First-principles data

With r2SCAN on HSE06 geometries, we obtain for Ag on Si's site in β-Si3N4 in P63/m (charge +1, spin 2, about Cs symmetry) (remark: the ground state is unsure) a sum of Ag atomic spin populations of 0.66 electrons, a sum of N atomic spin populations of 3.32 electrons and a sum of Si atomic spin populations of 0.03 electrons.

Calculations on Ag on the Ti site in tetragonal STO in I4/mcm (net charge -1, spin quantum number 1, approx. C1 local symmetry) with HSE06 (remark: some of the distortion may be the host's own) yield a sum of Ag atomic spin populations of 0.88 electrons, a sum of O atomic spin populations of 1.02 electrons, a sum of Sr atomic spin populations of -0.02 electrons and a sum of Ti atomic spin populations of 0.12 electrons.